Computed values

Q: What does r²SCAN give for strontium hydride chloride (SrHCl) in P4/nmm, #129?
A: The gap slope with pressure is -3.2 meV/GPa, the theoretical gap slope with log volume is 0.14 eV, the theoretical least direct gap slope with log volume is -0.05 eV and the hydrostatic bulk modulus is 42.4 GPa.

Q: What does r²SCAN give for LiYb2F7 in Cmm2?
A: The density is 5.04 g/cm³.